First-principles data

formula & space group & case & functional & remark & CBM effective mass [m₀] \\
\hline
trigonal NaAgCdSe2 & P3m1, #156 & - & r2SCAN & doubtful: the gap is so narrow that the bands may be inverted & 0.10 \\
monoclinic WSTe & Pm, #6 & atomically thin sheet, 1L & HSE06+D3 & - & 0.38 \\
orthorhombic CdHg3SSe3 & Amm2, #38 & - & HSE06 & doubtful: the gap is so narrow that the bands may be inverted & 0.03 \\
monoclinic Hf2Zr2SnS10 & C2/m, #12 & atomically thin sheet, 1L & LDA & - & 0.41 \\
rhombohedral CaGa2As2O7 & R32, #155 & - & r2SCAN & - & 1.53 \\
triclinic CsK3H4S2Se2 & P1, #1 & - & PBEsol & - & 0.36 \\
triclinic Cu4MoW3O14 & P1, #1 & - & r2SCAN & doubtful & 3.53 \\
SrCa3O12 & C2 & - & r2SCAN & - & 1.52 \\
monoclinic TiGeN2O & Cc, #9 & - & PBEsol & doubtful & 2.09 \\
YScCu2O2TeSe & Imm2 & - & r2SCAN & - & 1.28 \\
triclinic Rb2Al2As2O & P-1, #2 & - & PBEsol & - & 0.21 \\
trigonal RbMgSbBr6 & P312, #149 & - & SOGGA & - & 0.96 \\